{"formula": "RuSi", "sg": "Pm3̄m", "case": "point defect Rhᵢ", "xc": "DFT (r2SCAN)", "remark": "not checked against measurements", "solution energy of Rh relative to bulk Rh [eV]": 7.00}
{"formula": "polar orthorhombic (Pca21) HfO2 with N on 3.12% of the anion sites and compensating vacancies on 1.56% of the O sites", "case": "(001) film at -2% biaxial strain, Hf32O61N2 cell", "xc": "DFT (LDA)", "remark": "not checked against measurements", "calculated bandgap (counting any defect levels) [eV]": 3.40}
{"formula": "bond scission in CHOH* yielding COH* + H* on Si-terminated HfSi(210) (axes chosen so that b < c < a)", "xc": "r2SCAN+rVV10//rev-vdW-DF2", "remark": "the same calculation in rev-vdW-DF2 missed its lab check", "activation energy from the adsorbed reactant [eV]": 1.25}
{"formula": "non-crystalline In-Zn oxide of metal composition In:Zn = 5:1", "case": "O atom (bonded to 3 In; 2.85 Å from the defect) at interstitial H (charge +1; as a hydroxyl; nearest metals In at 2.5 Å, In at 2.6 Å, In at 2.7 Å, In at 2.8 Å and Zn at 2.9 Å)", "xc": "HSE06 on r2SCAN geometries", "remark": "such values missed their lab check; a learned potential made the glass", "nuclear quadrupole coupling constant C_Q of ¹⁷O [MHz]": 5.90}
{"formula": "HfO₂ (amorphous)", "case": "reaction Hf-O + H2S → Hf-SH + H-O of one molecule with one Hf-O bond, one bond selected for low TS and product energies, r = 2.08 Å, CN(attacked Hf) = 6 O, CN(leaving O) = 3 Hf, angles to the bond at the leaving atom 106° and 147°", "xc": "PBE0-D3(BJ) on r2SCAN+rVV10 geometries", "remark": "a learned potential made the glass", "calculated zone-centre energy gap of the cell prior to the molecule's arrival [eV]": 6.44, "calculated HOMO–LUMO gap of the reactant-complex cell at Γ [eV]": 6.02}
{"formula": "individual Ga atom on a free-standing 1H-WSe₂ membrane with a defect cut from its upper face by removing one W and three Se atoms bonded to it", "xc": "RPBE on r2SCAN+rVV10 geometries", "remark": "not checked against measurements; leaving the opening costs more", "permeation barrier across the sheet, referenced to the lowest-energy site [eV]": 0.91}
{"formula": "clean Rh(111)", "case": "loss peak (mostly the Si-H stretch of SiH bonded to Cl and two Rh) in the infrared difference spectrum (after less before, reacting groups only, field normal to the surface, 20 cm-1 line width) of the step SiH2Cl* → SiH2* + Cl* (earlier: SiH2Cl2 dissociates at its bond to Cl), supercell cross-section 1.0 nm²", "xc": "r2SCAN+rVV10", "remark": "such values missed their lab check in r2SCAN+rVV10; the product may have lower forms", "harmonic vibrational frequency [cm⁻¹]": 2195}
{"formula": "Si", "sg": "Fd3̄m", "case": "substitutional S on the Si site at the 30° Shockley partial dislocation, Burgers vector 1/6⟨112⟩, line along ⟨110⟩, glide plane (111), core structure: glide set, with its core atoms paired along the line, one defect per 15.4 Å of line", "xc": "DFT (r2SCAN)", "remark": "this method missed its lab check", "binding energy to the dislocation (positive = attractive) at a Fermi level 0.14 eV above the VBM [eV]": 0.75, "binding energy to the dislocation (positive = attractive) at a Fermi level 0.73 eV above the VBM [eV]": 1.28}
{"formula": "Al₃Zr", "sg": "I4/mmm", "case": "D0₂₃, sheared on (001) toward [010] under pure shear stress, all other stresses relaxed", "xc": "RPBE", "shear stress (true) at 21% applied shear strain [GPa]": 12.0, "shear stress (true) at 22.8% applied shear strain [GPa]": 12.4, "shear stress (true) at 24.5% applied shear strain [GPa]": 12.3, "shear stress (true) at 24.9% applied shear strain [GPa]": 6.26, "shear stress (true) at 25.4% applied shear strain [GPa]": 5.84, "shear stress (true) at 26.2% applied shear strain [GPa]": 5.09}
{"formula": "amorphous Ga-Zn oxide (Ga:Zn = 1:2)", "case": "O atom (neighbours Zn at 1.86 Å (which has 4 O), Zn at 1.88 Å (4 O), Zn at 1.91 Å (4 O)), defect-free, quenched sample 6", "xc": "DFT (r2SCAN)", "remark": "not checked against measurements; a learned potential made the glass", "initial-state O 1s core-level binding energy shift relative to the O average in the defect-free film [eV]": -0.68}
{"formula": "SiO₂ α-cristobalite (101) surface with 4.9 Si–H/nm²", "case": "one impact of a neutral 25 eV Ar atom, polar angle 0°, aim 0.1 Å from highest Si, trajectory clearing H at 1.3 Å above the top by 0.68 Å and Si at the top by 0.10 Å, T_slab = 0 K, depth origin at the host's highest atom, positive downward", "xc": "r2SCAN molecular dynamics", "remark": "the total energy wasn't well conserved; one trajectory, not a mean", "increase in potential energy at t = 51.2 fs [eV]": 12.48, "increase in potential energy at t = 78.4 fs [eV]": 15.77, "increase in potential energy at t = 103.8 fs [eV]": 14.96, "increase in potential energy at t = 143.9 fs [eV]": 9.24, "increase in potential energy at t = 345.1 fs [eV]": 6.80}
{"formula": "decomposition of adsorbed CHC to adsorbed CH and adsorbed atomic carbon on Al/Co-terminated CoAl(110)", "xc": "harmonic transition-state theory on optB88-vdW//rev-vdW-DF2", "remark": "the same calculation in rev-vdW-DF2 missed its lab check on barriers", "log10 of the backward rate constant in site⁻¹ s⁻¹ at 300 °C and unit coverages": -0.8}
{"formula": "a-InGaZnO₄", "case": "In atom (bonded to 4 O and 1 H; to 5 O without the defect; 1.77 Å from the defect) at an O vacancy with one H 2.7 Å away (charge -1; as H on metal; the missing O was bonded to 1 In and 2 Zn; the metals nearest to the vacant site are Zn at 1.2 Å, Zn at 1.8 Å, In at 2.3 Å, Ga at 2.9 Å and Ga at 2.9 Å)", "xc": "HSE06 on r2SCAN geometries", "remark": "such values missed their lab check, which had only other elements; a learned potential made the glass; metals trap two of the electrons, and in HSE06 such forms are almost never as stable as charge +1", "¹¹⁵In quadrupole coupling C_Q (eQV_zz/h) [MHz]": -377}
{"formula": "hydroxylated α-Al2O3(0001), with 15.3 bridging OH per nm²", "case": "etch step *Al + *OH + HF(g) + HF(g) → *Al-F + HF(g) + H2O(g) (HF turning OH into H2O, with a second HF as the proton's relay), 1.37 nm² cell", "xc": "ωB97M-V//r2SCAN+rVV10", "remark": "not checked against measurements; a surface atom is also pulled from its site", "overall reaction energy, separated reactants to separated products [eV]": 1.83, "energy of the adsorbed product state with respect to the separated reactants [eV]": -0.37}
{"formula": "gaseous Te(OMe)", "case": "name: methoxotellurium", "xc": "binary-encounter-Bethe (BEB) theory on G0W0 levels//ωB97X-D3(BJ)", "remark": "not checked against measurements", "Maxwellian-averaged ionization rate coefficient at an electron temperature of 2 eV [m³/s]": 7e-16, "Maxwellian-averaged ionization rate coefficient at an electron temperature of 3 eV [m³/s]": 4.1e-15, "Maxwellian-averaged ionization rate coefficient at an electron temperature of 5 eV [m³/s]": 2e-14, "Maxwellian-averaged ionization rate coefficient at an electron temperature of 10 eV [m³/s]": 8.6e-14}
{"formula": "TaSi2", "sg": "P6222", "case": "free-standing 0.82 nm diameter [10-10] nanowire, 30 atoms per repeat, as Ta10Si20", "xc": "DFT (r2SCAN)", "g(EF), electronic density of states per atom at the Fermi level [states/(eV atom)]": 0.473}
{"formula": "ZrC", "sg": "Fm-3m", "case": "dissolved Li, rich limits set by the pure elements or spontaneous vacancies, ignoring other compounds", "xc": "PBEsol on r2SCAN geometries", "remark": "the same calculation in r2SCAN missed its lab check", "equilibrium activation energy Q for diffusion via Zr vacancies in the Zr-rich limit, measured from its lowest-energy site [eV]": 11.61, "activation energy for Zr-vacancy-mediated diffusion at equilibrium under C-rich conditions, referenced to the most stable site [eV]": 9.67}
{"formula": "initially clean Al(110) with 1.1 F atoms added per nm²", "case": "recoil ejection of F from the surface, F recoil perpendicular to and away from the surface, outermost site, 1 F–Al surface bond, cell area 0.90 nm², 0 K", "xc": "PBEsol on r2SCAN geometries", "remark": "the same calculation in r2SCAN missed its lab check on differences between elements' cohesive energies", "unrelaxed removal energy of neutral F (all atoms fixed) [eV]": 5.74}
{"formula": "dissociation of adsorbed SiCl₂ into adsorbed SiCl and Cl on the Co/Si-terminated CoSi₂(110) surface", "xc": "RPBE//rev-vdW-DF2", "remark": "not checked against measurements", "ΔE of reaction with adsorbates at infinite separation [eV]": -0.48}
{"formula": "an O vacancy with added F near the interface of HfO2 on GaN(0001)", "case": "0.8 Å into the amorphous HfO2 from interface 1, the Ga face, (0001), of GaN against HfO2", "xc": "HISS", "remark": "one site in one model; includes a wider rearrangement of the stack; a lower structure may be missing; not checked against measurements", "binding energy with respect to free atomic fluorine (positive if favorable) for a Fermi level at the GaN valence band edge [eV]": 4.26, "fluorine binding energy referenced to the isolated atom (Fermi energy at the center of the GaN bandgap, positive if favorable) [eV]": 6.29}
{"formula": "CH3 adsorbed on Ir(211) precovered with 9.1 CO per nm²", "case": "1.09 nm² cell", "xc": "optB88-vdW//rev-vdW-DF2", "remark": "the same calculation in rev-vdW-DF2 missed its lab check on clean surfaces", "E_ads (negative if bound) [eV]": -1.82, "ΔΔE_ads vs. clean surface (positive = weaker binding) [eV]": 0.78}
{"formula": "anatase TiO2 with 1 Dy for Ti and 1 Ta for Ti in 16 formula units", "case": "lowest arrangement found, stress-free, space group P1, the ideal anatase cell's axes a ≤ b, single domain at 0 K and fixed strain", "xc": "DFT (LDA)", "remark": "the same calculation in r2SCAN+rVV10 missed its lab check; the cell is polar, so this may be a frozen ferroelectric's response", "effective dielectric constant along the a axis over a ±1 MV/cm field range": 68.7, "P_ind at 1 MV/cm along the less polarizable of +a and −a [μC cm⁻²]": 5.83, "stored energy density at 1 MV/cm along a (stiffer field polarity) [J/cm³]": 2.59, "induced polarization P_ind (1 MV/cm, E ∥ a, softer sense) [μC cm⁻²]": 6.17, "stored energy density ∫E dP from 0 to 1 MV/cm along a, in the softer sense [J/cm³]": 2.65}
{"formula": "amorphous indium gallium zinc oxide with an atomic ratio of In:Ga:Zn = 1:3:2", "case": "Ga atom (bonded to 4 O; 3.75 Å from the defect) at an O vacancy holding one H (charge -1; as H on metal; the missing O was bonded to 2 Ga and 1 Zn; nearest metals Ga at 1.6 Å, Zn at 1.7 Å, Ga at 1.9 Å, Ga at 2.9 Å and Zn at 3.4 Å)", "xc": "LAK on r2SCAN geometries", "remark": "such values missed their lab check; a learned potential made the glass; it may ionize in a larger cell; metals trap two of the electrons, and in HSE06 such forms are almost never as stable as charge +1", "C_Q(⁷¹Ga) [MHz]": 20.6}
{"formula": "amorphous indium gallium zinc oxide with an atomic ratio of In:Ga:Zn = 4:1:1", "case": "O atom (of those within 4 Å) whose 1s level changes most at an O vacancy holding one H (charge -1; with two electrons trapped on metals)", "xc": "r2SCAN ΔSCF", "remark": "not checked against measurements; a learned potential made the glass; without the cell's charged background, about 0.2 eV higher per unit of positive charge; most sites may ionize in a larger cell; some sites aren't minima in HSE06; some sites include a lasting rearrangement of the glass; most sites are probably less stable than at charge +1", "site-averaged O 1s CLS (23 sites, site BE minus mean O BE in the defect-free film) [eV]": -0.35, "O 1s chemical shift with respect to the average O 1s binding energy in the defect-free film, lowest of 23 sites [eV]": -0.96, "O 1s binding energy minus its mean over O atoms in the defect-free film, highest of 23 sites [eV]": 1.03, "relative O 1s binding energy (O mean in the defect-free film set to zero), mean across the 3 sites with 2 In + 1 Zn coordination [eV]": -0.81, "O 1s XPS binding-energy shift from the element's average in the defect-free film (mean over the 6 sites 3-fold coordinated by In) [eV]": -0.73, "relative O 1s binding energy (O mean in the defect-free film set to zero), mean across the 5 sites with 3 In + 1 Ga coordination [eV]": -0.04}
{"formula": "non-crystalline In-Zn oxide of metal composition In:Zn = 1:5", "case": "O atom (bonded to 1 In and 2 Zn; 2.54 Å from the defect) at interstitial H (charge -1; as H on metal; nearest metals In at 1.8 Å, Zn at 1.8 Å, Zn at 2.8 Å, Zn at 2.9 Å and Zn at 3.0 Å)", "xc": "HSE06 on r2SCAN geometries", "remark": "such values missed their lab check; a learned potential made the glass; usually not the lowest form at this charge", "nuclear quadrupole coupling constant C_Q of ¹⁷O [MHz]": 3.15}
{"formula": "the reaction Ti(N(CH3)2)3(Cp)* → Ti(N(CH3)2)2(Cp)* + N(CH3)2* on Si-terminated C54-TiSi2(111) precovered with 13.2 H per nm²", "case": "1.82 nm² cell", "xc": "harmonic transition-state theory on r2SCAN+rVV10//rev-vdW-DF2", "remark": "the same calculation in rev-vdW-DF2 missed its lab check on clean surfaces' barriers; the surface itself rearranges; counts from the reactant's rearranged layer; the top may be too high, as its layer is in a higher form than the reactant's; the search may have missed a lower arrangement of the layer; may include a further rebuilding of the surface; may be too fast, as any rise to the separated fragments isn't counted", "common logarithm of the reaction probability per surface collision from the gas phase at 300 °C, layer blocking not included": -9.2}
{"formula": "Ti-doped tetragonal Hf₀.₇₅Zr₀.₂₅O₂ (P42/nmc) with 3.12% of the cation sites substituted", "case": "relaxed lattice parameters and positions (zero stress), one Hf₂₃Zr₈TiO₆₄ SQS, no configurational averaging", "xc": "r2SCAN+rVV10", "⟨Z*⟩ of Ti [e]": 4.97, "⟨Z*⟩ of Hf [e]": 5.31, "⟨Z*⟩ of Zr [e]": 5.40, "⟨Z*⟩ of O [e]": -2.66}
{"formula": "substitutional chlorine impurity (Cl_O) in amorphous In-Ga-Zn-O of composition In:Ga:Zn = 3:2:1", "case": "mean value over the sites", "xc": "HISS", "remark": "a learned potential made the glass; not checked against measurements; some of the neutral vacancies are shallow in r2SCAN, and may ionise in a larger cell", "Fermi level, counted upwards from the conduction band minimum, at which the ion takes two electrons and parts into a neutral O vacancy and a distant ion (charge +1) [eV]": 0.45}
{"formula": "C14 Os₂Y", "case": "Fuchs–Sondheimer p = 0, no grain-boundary scattering, averaged over orientations", "xc": "r2SCAN + SOC + a Boltzmann size-effect model", "remark": "not checked against measurements; its bulk resistivity comes from a calculation that missed its lab check; the phonons aren't converged; the lattice has imaginary phonons at 295 K in one or more functionals; the mean free path is too short for Boltzmann transport to be reliable", "electrical resistivity at T = 295 K for a square cross-section interconnect line with 5 nm width [μΩ cm]": 161, "electrical resistivity at T = 295 K for a square cross-section interconnect line with 10 nm width [μΩ cm]": 147, "electrical resistivity at T = 295 K for a square cross-section interconnect line with 20 nm width [μΩ cm]": 140, "electrical resistivity at T = 295 K for a square cross-section interconnect line with 50 nm width [μΩ cm]": 136}
{"formula": "Al₃GaP₄", "sg": "P4̄3m", "case": "point defect In_Al, chemically ordered alloy, growth conditions giving the lowest formation energy, Δμ(In) = -0.76 eV, Δμ(Al) = -1.49 eV with respect to elemental In and Al", "xc": "r2SCAN with HSE06 band edges", "remark": "not checked against measurements", "E_f(q = 0, EF = E_VBM) [eV]": 0.14, "formation energy with the Fermi level at midgap [eV]": 0.14}
{"formula": "nickel interstitial in amorphous AlN", "case": "ground-state site in each structural model, averaged over models", "xc": "r2SCAN+rVV10 on r2SCAN geometries", "remark": "not checked against measurements; a learned potential made the glass; charge or spin leaves the guest in some cells", "(0/−) CTL above the VBM [eV]": 2.34}
{"formula": "5-coordinated surface site of ScF₃ (100)", "case": "ligand transfer F* + BBr3 → Br* + BFBr2, which hands Br to a top Sc atom (originally bonded to 5 F), 1.62 nm^2 surface supercell", "xc": "ωB97M-V//r2SCAN+rVV10", "remark": "r2SCAN+rVV10 missed its lab check on barriers; a higher saddle may lie on the way; a lower path may exist; the saddle covers only a later part of the step", "E(TS) − E(adsorbed state) [eV]": 0.28, "TS energy relative to separated reactants [eV]": -1.24}